formula	space group	system	functional	remark	result
ordered Hf₀.₅Zr₀.₅O₂	Pc	native O interstitial (Oᵢ), polar orthorhombic phase, Hf and Zr in alternate (001) planes, charge 0, on the O site with 2 Zr at 2.04 to 2.16 Å and 1 Hf at 2.13 Å	r2SCAN	-	Bader atomic charge at a single Hf site (distance to defect centre: 2.7 Å) 2.67 e; Bader atomic charge at a single O site (distance to defect centre: 2.8 Å) -1.32 e; Bader atomic charge at a single Zr site (distance to defect centre: 2.8 Å) 2.66 e; Bader atomic charge at a single O site (distance to defect centre: 2.9 Å) -1.34 e; Bader atomic charge at a single O site (distance to defect centre: 3.3 Å) -1.35 e; Bader atomic charge at a single O site (distance to defect centre: 3.4 Å) -1.34 e
low quartz (SiO₂)	-	complex formed by F in an interstitial position and an As atom occupying a Si lattice site (Fᵢ–As_Si), charge +1, spin 1/2, about C1 symmetry, nucleus: As with 4 O at 1.68 to 1.69 Å, part of the defect, 2.35 Å from the atom with the most spin	HSE06	-	arsenic-75 quadrupolar coupling constant CQ 34.1 MHz; quadrupolar asymmetry parameter ηQ 0.65; ∫(ρ↑ − ρ↓) dV over the atom's Voronoi cell -0.004 electrons; PAW-sphere s spin population of the atom -0.001 electrons; atomic p spin population ρp (PAW sphere) -0.002 electrons; d-orbital spin population in the atom's PAW sphere -0.001 electrons
rearranged form of bare β-Ga2O3(010), after replacing 5.1 O per nm² by 2 Br each	-	reaction O(surface) + Br2(g) → 2 Br(surface) + 1/2 O2(g), 1.37 nm² cell	r²SCAN+rVV10	not checked against measurements; a rebuilt layer, which a real surface needn't reach	coverage-averaged reaction energy, 0 → this coverage -0.60 eV
isolated neutral Ir–Pb atom pair	-	lowest electronic state found, head-on collision, by centre-of-mass energy	scalar-relativistic PBE0	not checked against measurements; lacks spin-orbit coupling, which matters here	turning-point distance for a collision energy of 1 eV 1.978 angstrom; turning-point distance for a collision energy of 3 eV 1.914 angstrom; turning-point distance for a collision energy of 10 eV 1.770 angstrom; turning-point distance for a collision energy of 30 eV 1.565 angstrom; turning-point distance for a collision energy of 100 eV 1.301 angstrom
InGaZnO₄ in the amorphous phase	-	O atom (bonded to 2 In, 1 Ga and 1 Zn; 3.11 Å from the defect) at an O vacancy holding two H (charge +2; as one H on metal and a hydroxyl; the missing O was bonded to 2 In, 1 Ga and 1 Zn; nearest metals Ga at 2.0 Å, In at 2.2 Å, Zn at 2.5 Å, In at 2.5 Å and Zn at 3.2 Å)	HSE06 on r²SCAN geometries	such values missed their lab check; a learned potential made the glass	NQCC C_Q for ¹⁷O -1.52 MHz
ferroelectric orthorhombic (Pca2_1) Hf₀.₅Zr₀.₅O₂(001) sandwiched between short-circuited Co-terminated CoSi₂(001) electrodes	-	8 cation planes thick, ordered alloy, fluorite-type CoSi2 strained to fit the film, abrupt single-domain model, polarization counted from cubic fluorite	LDA on r²SCAN+rVV10 geometries	the same calculation in r2SCAN+rVV10 missed its lab check; the electrode is strained by up to 5.1%; includes any change in the interface's bonding	change in the interfacial barrier EC − EF on ferroelectric switching (P away from minus toward the electrode) -1.04 eV
bare monoclinic HfO2(-111)	-	adsorbed product of the step MoF6 → MoF5* + F*, coverage 0.76 per nm²	r²SCAN on r²SCAN+rVV10 geometries	the product may have lower forms	vacuum-level shift upon adsorption (vs. the adsorbate-free surface) 0.76 eV
BaF2(111)	-	reaction Ba* + 2 F* + 2 Sn(acac)2(g) → Ba vacancy + Ba(acac)2(g) + 2 SnF(acac)(g) at a top Ba atom (originally bonded to 7 F), 1.48 nm² cell	HSE06-D3(BJ)//r²SCAN+rVV10	r2SCAN+rVV10 missed its lab check on which materials etch	energy of the overall reaction per atom removed 4.84 eV
reaction Co(tmeda)Cl2(g) + 3 SiH2Cl2(g) → CoSi2(s) + tmeda(g) + SiCl2(g) + 6 HCl(g)	-	tmeda: tetramethylethylenediamine	r²SCAN+rVV10//rev-vdW-DF2	this method missed its lab check, putting depositions too far uphill	ΔE_rxn (electronic) 4.93 eV; Gibbs reaction energy at 200 °C, all gases at 1 bar each 2.27 eV; Gibbs reaction energy at 300 °C, all gases at 1 bar each 1.77 eV; Gibbs reaction energy at 400 °C, all gases at 1 bar each 1.27 eV
cubic diamond (C)	-	F in an interstitial position (Fᵢ), in the lowest form on its migration path	HSE06	the same calculation in r2SCAN missed its lab check	P_min (q = +1, EF at VBM), lowest principal value of the elastic dipole tensor Pij (P > 0 for expansion) 9.2 eV; intermediate principal component of the defect elastic dipole in charge state +1, Fermi energy at the valence-band maximum, positive for a defect that expands the host 11.4 eV; maximum eigenvalue of the elastic dipole tensor Pij for q = +1 and EF = E_VBM (positive = expansive) 68.8 eV
alpha-Al₂O₃	-	Os atom occupying an Al lattice site (Os_Al), net spin 3 μB at charge +2 and 2 μB at charge +1	HISS	-	ΔQ (+2/+1) 0.98 amu^½ Å; maximum atomic displacement between charge states +2 and +1 0.09 angstrom
amorphous multicomponent oxide with In, Ga and Zn cations in a mole ratio of 3:1:2	-	Zn atom (bonded to 5 O; 2.51 Å from the defect) at interstitial H (charge -1; as a hydroxyl; nearest metals Zn at 2.4 Å, Zn at 2.4 Å, Zn at 2.5 Å, In at 2.8 Å and In at 2.9 Å)	r2SCAN	not checked against measurements; a learned potential made the glass; metals trap two of the electrons, and in HSE06 such forms are almost never as stable as charge +1; without the cell's charged background, about 0.2 eV higher per unit of positive charge; with the core hole its sign may differ	initial-state Zn 1s core-level binding energy shift relative to the Zn average in the defect-free film -0.66 eV; defect-induced initial-state shift in the Zn 1s binding energy of the same atom -0.22 eV
Mo/o-Hf₀.₅Zr₀.₅O₂/Mo stack in short circuit ((001)-oriented Pca2_1 film, (110)-oriented metal)	-	8 cation planes thick, ordered alloy, bcc Mo strained to fit the film, abrupt single-domain model, polarization counted from cubic fluorite, with 1 O added for each outermost cation at its top interface, polarized away from the top interface	r²SCAN+rVV10	not checked against measurements	bulk-normalized out-of-plane polarization at the film's midplane 92 %
the aqueous cleavage of the Ga-O bond of Ga(OH)2(H2O)-OGa(OH)2(H2O) (a cluster model of Ga2O3) by acetic acid	-	3 further explicit waters, etchant at 1 mol/L, a path on which the metal first binds the new group	PBE0-D3(BJ)/SMD//B3LYP-D4	this method missed its lab check; the change with temperature is unreliable; the metal has fewer neighbors than in many solids, so may react far more easily than its film; the metal may hold too few waters; ωB97M-V's barriers on metals are below measured ones; forms with a further bridge, which can be much lower, were left out	log₁₀(k_TST/s⁻¹) per bond (80 °C, [etchant] = 1 M) 7.0
Sr-doped layered hexagonal Zn₀.₆₇Mg₀.₃₃O (8.33% of cation sites, layers held flat)	-	stress-free, one quasi-random Zn28Mg16Sr4O48 cell	PBEsol	not checked against measurements	ΔE relative to wurtzite 69.8 meV per formula unit
loss of one H atom from adsorbed CH₃C(CH₂)CH₃ to the Al/Sc-terminated Al₃Sc(111) surface, leaving CH₃C(CH₂)CH₂* and H*	-	-	r²SCAN+rVV10//rev-vdW-DF2	the same calculation in rev-vdW-DF2 missed its lab check	energy barrier for the surface reaction from the adsorbed initial state 0.52 eV; energy of the activated complex relative to the reactant in the gas phase -0.16 eV
the reaction Hhfac* → hfac* + H* on Cu(111)	-	Hhfac: hexafluoroacetylacetone (enol), hfac: hexafluoroacetylacetonate	optB88-vdW//rev-vdW-DF2	the same calculation in rev-vdW-DF2 missed its lab check	energy barrier for the surface reaction from the adsorbed initial state 0.81 eV; energy of the activated complex relative to the reactant in the gas phase 0.15 eV
Si(111), with one H on each top Si atom	-	etch step (*Si)SiHF2 + H2O(g) → *SiH + SiHF2(OH)(g) (H2O breaking the last Si-Si back bond), 1.15 nm² cell	r²SCAN+rVV10	its k-points omit Γ, so the gap may be too wide	highest occupied orbital energy of the initial slab on the absolute vacuum scale -5.31 eV; slab conduction band minimum (CBM) including surface states, relative to vacuum, before reaction -3.87 eV; highest occupied energy level of the slab relative to vacuum after the reaction step and removal of any gaseous product -5.05 eV
Si-terminated fluorite NiSi2(111) with one surface Si vacancy per cell	-	cut with its top layer 0.78 Å above the next (Ni) layer, 151 Å² surface cell	LAK + Boltzmann transport	the same calculation in r2SCAN missed its lab check on pure metals	diffuse scattering fraction 1 - p (0 for specular scattering) 0.607; Δρ·d per surface, thick-film limit 19.03 μΩ cm nm; diffuse scattering cross section per defect 14.6 Å²; ρt (defective) − ρt (clean), scaled to an areal defect density of 1 nm⁻² 4.58 μΩ cm nm
Sn(NMe2)4 adsorbed on Si0.5Ge0.5(100)-(2×1), with one Cl on each dimer atom	-	coverage 0.82 per nm², intact	r²SCAN+rVV10	the gap nearly closes, so it's sensitive to the cell and method; one random arrangement of the alloy	smallest interatomic distance between non-bonded adsorbate N and surface Cl atoms 3.07 angstrom
interstitial H near the interface of Si4O5N2 on Si(001)	-	2.4 Å into the Si from interface 1, bonded to 2 Si at charge +1, bonded to 1 Si at charge -1	HSE06	one site in one model; its depth differs with its charge	net spin magnetic moment in charge state -1 0.00 Bohr magnetons; nearest-neighbour distance of the H atom (H–Si), q = -1 1.489 angstrom; IAO atomic charge of H for the defect in charge state -1 -0.10 e
gaseous Cu(acac)(CO)⁺	-	doublet, cation of: (acetylacetonato)(carbonyl)copper	ωB97X-D3(BJ)	-	zero point energy (ZPE) 3.233 eV
amorphous multicomponent oxide with In, Ga and Zn cations in a mole ratio of 2:1:2	-	metal with a share of the trapped electrons at an O vacancy (charge 0)	r2SCAN	such values missed their lab check, which had only other elements; a learned potential made the glass; some sites may ionize in a larger cell	absolute value of C_Q(¹¹⁵In), averaged over 12 In-occupied sites 208 MHz; ¹¹⁵In C_Q magnitude (min. of 12 In sites) 67 MHz; ¹¹⁵In C_Q magnitude (max. of 12 In sites) 368 MHz; 1σ scatter of absolute ¹¹⁵In C_Q values over 12 sites occupied by In 102 MHz; ¹¹⁵In C_Q magnitude (mean of the 7 sites with 4 O neighbors) 199 MHz; ¹¹⁵In C_Q magnitude (mean of the 3 sites with 5 O neighbors) 143 MHz
4H-SiC	P6₃mc	complex formed by O in an interstitial position and a B atom occupying a Si lattice site (Oᵢ–B_Si), 4H polytype, charge 0, spin 1/2, on the hexagonal site of Si, about C1 symmetry, nucleus: B with 1 O at 1.38 Å and 2 C at 1.59 Å, part of the defect, 2.59 Å from the atom with the most spin	HSE06	in a test radical the isotropic part was over 25% off the all-electron value	smallest-magnitude ¹¹B A-tensor principal component 2.40 MHz; ¹¹B principal hyperfine component A2 (intermediate in magnitude) -3.96 MHz; boron-11 HFC principal value (largest in magnitude) -4.57 MHz; core-polarization contribution to the ¹¹B isotropic hyperfine coupling constant -0.03 MHz
isolated neutral Co–Nb atom pair	-	lowest electronic state found, spin-unrestricted	scalar-relativistic r²SCAN	-	⟨S**2⟩ at r = 0.25 Å 0.00; ⟨S**2⟩ at r = 0.3 Å 0.00; ⟨S**2⟩ at r = 0.35 Å 0.00; ⟨S**2⟩ at r = 0.4 Å 0.00; ⟨S**2⟩ at r = 0.45 Å 0.00; ⟨S**2⟩ at r = 0.5 Å 0.00
loss of one Br atom from adsorbed BH₂Br to the Mo(110) surface, leaving BH₂* and Br*	-	-	harmonic transition-state theory on RPBE//rev-vdW-DF2	the saddle is mainly another motion than the bond's breaking	log10 kf(200 °C) in s⁻¹ 11.7; log10 kf(300 °C) in s⁻¹ 11.8; log10 kf(400 °C) in s⁻¹ 11.9; log10 of the backward rate constant in site⁻¹ s⁻¹ at 300 °C and unit coverages 2.8; log10 γ at 300 °C, γ = reaction probability per gas-surface collision 0.0
one Zn atom on a free-standing pristine HfS₂ monolayer with the octahedral 1T structure	-	-	HSE06+rVV10 on r²SCAN+rVV10 geometries	not checked against measurements; may not be converged	out-of-plane migration barrier through the layer from the landing site 3.70 eV
GaN	-	complex formed by a Ga vacancy and an O atom occupying a N lattice site (V_Ga–O_N), charge +1, spin 3/2, about Cs symmetry, nucleus: O with 3 Ga at 1.91 to 1.92 Å, part of the defect, 3.57 Å from the atom with the most spin	DD-PBE0 on HSE06 geometries	a state with opposed spins is lower; the ground state is unsure	Fermi contact hyperfine coupling a_iso of ¹⁷O -0.84 MHz; b(¹⁷O) in A∥ = a + 2b -0.77 MHz; ¹⁷O quadrupolar coupling constant CQ 5.10 MHz; ∫(ρ↑ − ρ↓) dV over the atom's Voronoi cell 0.016 electrons
bare RuAl(110)	-	N atom (bonded to N and O) of intact adsorbed N2O, coverage 1.00 per nm²	PBEsol ΔSCF on r²SCAN+rVV10 geometries	its lab check passed, but had no case like this; at best metastable, as a reacted form is lower	N 1s core-level binding energy relative to EF (calibrated against one experimental peak) 399.33 eV
amorphous multicomponent oxide with In, Ga and Zn cations in a mole ratio of 1:1:4	-	O atom (neighbours Ga at 1.85 Å (which has 4 O), Zn at 1.99 Å (4 O), Zn at 2.06 Å (4 O), Zn at 2.40 Å (4 O); 2.82 Å from the defect) at an O vacancy (charge 0; the missing O was bonded to 2 Ga and 1 Zn; nearest metals Ga at 1.4 Å, Ga at 1.6 Å, Zn at 1.7 Å, Ga at 3.1 Å and Ga at 3.5 Å)	r²SCAN ΔSCF	not checked against measurements; a learned potential made the glass	O 1s core-level binding energy shift relative to the O average in the defect-free film 0.01 eV
bare Ru(0001)	-	reaction Hf(NMe2)4 → C8H23HfN4* + H* (by C-H scission; Hf(NMe2)4 = tetrakis(dimethylamido)hafnium) at a full inhibitor layer of methanesulfonic acid (bound by MeSO3H → CH3SO3* + ½ H2; 5.7 per nm²), less one molecule per cell,, 1.57 nm² cell, gas at 10 Pa	transition-state theory on optB88-vdW//r²SCAN+rVV10	not checked against measurements; the inhibitors move aside, over an unknown barrier; with estimated vibrations	Arrhenius parameter Ea for the rate constant from the adsorbed state at 250 °C 0.81 eV; log10 k_fwd (k_fwd in s⁻¹, adsorbed reactant) at 250 °C 5.3; log10 of the reactive sticking probability at 250 °C -2.4
asymmetric 21.8° grain boundary (1 -5 3)/(1 -17 5) (Σ21) in CsCl-type NiAl	-	-	RPBE	not checked against measurements; may depend on the cell's size	grain boundary energy 1.11 J/m^2